- orthorhombic perovskite NaOsO$_3$: r²SCAN+rVV10 net magnetic moment μ 0.00 Bohr magnetons per atom